Calculated properties

| Formula | System | Theory | Remark | Result |
|---|---|---|---|---|
| a bilayer of H-MoSTe (Te-Mo-S from the bottom) on MoSe2 in AbA CaC stacking | sites lettered from the bottom, anions in capitals, strained to a common lattice | HSE06-D3(BJ) on r2SCAN+rVV10 geometries | not checked against measurements; sensitive to the layer spacing, which this method didn't relax | total energy minus that of the AbA BcB stacking sequence -14.10 meV per unit cell |
| MoSSe bilayer in the midpoint stacking of AbA BcB and AbA CaC, layers Se-Mo-S (lower) and S-Mo-Se (upper) counted from the bottom | -2% in-plane biaxial strain, sites labeled bottom to top, uppercase for anions and lowercase for cations | LDA | not checked against measurements | total energy minus that of the AbA BcB stacking sequence 19.72 meV per unit cell; distance from the top atomic plane of the lower layer to the bottom atomic plane of the upper layer 3.027 Å |